When a (11-2) slab of NiCu4Al5 (C2/m) (NSP calculation) is calculated with DFT (r2SCAN), the specific surface energy is 1.69 J m⁻².